Simulation summary

the hafnium iron silicide HfFe4Si2 in Pnnm was studied in r2SCAN, where its elastic constant C44 equals 98.0 GPa, its elastic constant C55 equals 137 GPa and its elastic constant C66 equals 127 GPa.
Within r2SCAN, 51R-SiC in R3m is found to have an elastic constant C11 of 526 GPa, an elastic constant C12 of 109 GPa, an elastic constant C13 of 51.2 GPa, an elastic constant C33 of 575 GPa, an elastic constant C44 of 172 GPa and an elastic constant C14 of 3.2 GPa.
Within r2SCAN, Sc4BSeS2 in I-4m2 is found to have an elastic constant C11 of 243 GPa, an elastic constant C12 of 35.7 GPa, an elastic constant C13 of 37.2 GPa, an elastic constant C33 of 177 GPa, an elastic constant C44 of 58.2 GPa and an elastic constant C66 of 61.4 GPa.
the Nb-Pt-Al compound Nb2PtAl in P4/mmm was studied in r2SCAN (remark: elastically unstable), where its elastic constant C11 equals 194 GPa, its elastic constant C12 equals 215 GPa, its elastic constant C13 equals 157 GPa, its elastic constant C33 equals 292 GPa, its elastic constant C44 equals 95.2 GPa and its elastic constant C66 equals 89.6 GPa.